DFT results

r2SCAN meta-GGA gives Zr2InN MAX phase a volume of 17.5 Å³/atom.

r2SCAN meta-GGA predicts that tetragonal ordered Mg0.5Cd0.5Te (I-42d, no. 122) (temperature: 300) has a lattice thermal conductivity in its best direction at 300 K by the Boltzmann equation in r2SCAN of 5.09 W/(m K), a mean lattice thermal conductivity with one isotope of each element at 300 K by the Boltzmann equation in r2SCAN of 5.18 W/(m K), a share of the heat-carrying phonons' scattering that is by four-phonon collisions at 300 K by the Boltzmann equation in r2SCAN of 20.1 %, a free path beyond which half of the heat is carried at 300 K by the Boltzmann equation in r2SCAN of 194.0 nm, a lattice thermal conductivity along a at 300 K by the Boltzmann equation in r2SCAN of 5.08 W/(m K) and a lattice thermal conductivity along b at 300 K by the Boltzmann equation in r2SCAN of 5.08 W/(m K).

r2SCAN meta-GGA gives cubic Li2CuSb (F-43m, no. 216) a shear modulus of 39 GPa and a Young's modulus of 96 GPa.

r2SCAN meta-GGA gives the (10-11) surface of Sr2Zn7 (R-3m) a surface energy of 0.74 J/m2.